First-principles data

Compound	Symmetry	Case	Method	Remark	Result
amorphous HfO2 with 6.7 OH per nm²	-	reaction [C5H7O2]* + Hf(NEtMe)4 → NEtMe* + [C5H7O2]Hf(NEtMe)3* (Hf(NEtMe)4 = tetrakis(ethylmethylamido)hafnium) at a full inhibitor layer of acetylacetone (enol) (bound by Hacac + OH* → C5H7O2* + H2O; 3.3 per nm²), less one molecule per cell,, 1.19 nm² cell	ωB97M-V//r2SCAN+rVV10	not checked against measurements; one patch of a glass that a learned potential made; other bonds change too	reaction energy to the adsorbed products, relative to the separated reactants -0.10 eV
scandium trialuminide (Al3Sc)	Pm-3m, no. 221	substrate-free layer, 4.95 nm thick, parallel to the (111) plane, 21 atomic layers, 300 K, current along [10-1], by projection on atomic spheres	r2SCAN meta-GGA	-	relative contribution of atomic layer 1 from the top (aluminum and scandium) to the ballistic conductance 5.4 %; relative contribution of atomic layer 2 from the top (aluminum and scandium) to the ballistic conductance 4.9 %; relative contribution of atomic layer 3 from the top (aluminum and scandium) to the ballistic conductance 3.8 %; relative contribution of atomic layer 4 from the top (aluminum and scandium) to the ballistic conductance 4.0 %; relative contribution of atomic layer 5 from the top (aluminum and scandium) to the ballistic conductance 4.5 %; relative contribution of atomic layer 6 from the top (aluminum and scandium) to the ballistic conductance 4.6 %
m-zirconium dioxide	-	C substituting for O (C_{O}), charge +1, spin 1/2, on the O site with 3 Zr at a mean 2.09 Å, about C1 symmetry, nucleus: Zr with 6 O at 2.08 to 2.26 Å and 1 C at 2.29 Å, 2.29 Å from the atom with the most spin	HSE06 hybrid DFT	this charge is never the stable one; the isotropic part lacks core polarization	anisotropic component (A∥ − A_iso)/2 of the ⁹¹Zr hyperfine tensor -1.78 MHz
gaseous Rh(C2H4)2⁻	-	singlet, anion of: bis(ethylene)rhodium	ωB97X-D3(BJ)	-	shortest central atom–ligand distance d(Rh–C) 2.041 Å; longest center-to-ligand Rh–C distance 2.100 Å; C2H4-Rh-C2H4 angle 141 degrees
the aqueous cleavage of the Si-N bond of Si(OH)3-NHSi(CH3)3 (a cluster model of SiCN) by water	-	3 further explicit waters, in pure water, associative path	LC-ωPBE-D3(BJ)/SMD//B3LYP-D4	this method missed its lab check	G(reactant complex) − G(separated reactants) at 25 °C 12.7 kJ mol⁻¹; Gibbs free energy of the first transition state (Si-O bond formation and 2 H transfers) relative to the separated reactants at 25 °C 81.5 kJ mol⁻¹; G(adduct intermediate) − G(separated reactants) at 25 °C 17.0 kJ mol⁻¹; Gibbs free energy of TS2 (Si–N bond cleavage) relative to the separated reactants at 25 °C 28.8 kJ mol⁻¹; free energy of the product complex with respect to the isolated reactants at 25 °C -18.9 kJ mol⁻¹
V_O–H complex with a single H in low-density a-InGaZnO4 (density 5.53 g/cm³)	-	mean over 3 sites with 1 Ga + 2 Zn around the site	HSE06 hybrid DFT	a learned potential made the glass; not checked against measurements; the RPA puts such levels lower in energy; some of its traps are shallow in r2SCAN, and may ionise in a larger cell	(+1/-1) level's depth below the conduction band minimum -0.86 eV; CTL (+1/-1) depth from the CBM, including any downhill hop at each charge -0.88 eV
aqueous cleavage of the B-N bond of B(OH)2-NHB(NH2)2 (a cluster model of boron nitride) by HF	-	3 further explicit waters, etchant at 1 mol/L, an alternative to the lowest path found, associative path	DLPNO-CCSD(T)/CBS//B3LYP-D4 plus ωB97M-V/SMD solvation	this method missed its lab check	largest free energy barrier at 25 °C measured from the reactants or any preceding minimum 72.4 kJ mol⁻¹
Os2Al3	I4/mmm	0.2 at.% excess Al	r2SCAN + transition-state theory with r2SCAN vibrations	this method missed its lab check on diffusion in compounds; uses lower magnetic states in which it wasn't relaxed; a lower path may exist	activation energy for net-transport (non-tracer) diffusion of whole formula units along the c axis at 300 °C 5.27 eV; lg(D_∥c/(cm²/s)) for net, non-tracer transport of complete formula units, T = 100 °C -70.6; lg(D_∥c/(cm²/s)) for net, non-tracer transport of complete formula units, T = 300 °C -45.8; lg(D_∥c/(cm²/s)) for net, non-tracer transport of complete formula units, T = 400 °C -38.9; D_0 for net transport of whole formula units (not tracer), ∥ c 4 cm²/s; diffusional activation volume, net transport of stoichiometric formula units rather than tracer, c direction 1.19 atomic volumes